DFT results

compound  theory  remark  result
cubic CaF2 (110) deposited on pyrochlore-type La2Zr2O7 (110)  r²SCAN+rVV10  -  W_sep 1.10 J/m²; shortest interfacial contact distance 2.25 Å; dipole potential step across the interface -0.258 eV
Fm-3m YP(100) on Fm-3m MgO(100), fit 2  r²SCAN+rVV10  -  shortest interfacial contact distance 2.56 Å; dipole potential step across the interface 1.40 eV
orthorhombic PbCl2 (001)/orthorhombic CsPbBr3 (010) heterojunction  r²SCAN+rVV10 with HSE06 band edges  -  valence band step from CsPbBr3 to PbCl2 -1.57 eV; conduction band step from CsPbBr3 to PbCl2 1.02 eV
monolayer GaSe contacted by TaSe2  r²SCAN+rVV10 with HSE06 band edges  this method failed a lab check: a barrier's change between two contacts, against spectra  ΦBn 2.06 eV; ΦBp 0.932 eV
BiAl0.75Sc0.25O3/NaSbO3 on SrTiO3(001)  a dielectric-dependent hybrid + spin-orbit coupling  this method failed a lab check: barrier for electrons  conduction band step from BiAl0.75Sc0.25O3 to NaSbO3 -1.29 eV
orthorhombic ZrPtGe (100) deposited on B1 LiF (100)  r²SCAN+rVV10  this method failed a lab check: work of separation  W_sep 0.729 J/m²
B1 MgO (100) deposited on cubic GaAs (100), coincidence cell 2  r²SCAN+rVV10  -  W_sep 0.716 J/m²; shortest interfacial contact distance 2.01 Å; dipole potential step across the interface -1.87 eV
cubic Lu2Ti2O7 (110)/cubic ZnSe (110) heterojunction  r²SCAN+rVV10 with HSE06 band edges  -  valence band step from ZnSe to Lu2Ti2O7 -2.33 eV; conduction band step from ZnSe to Lu2Ti2O7 -0.398 eV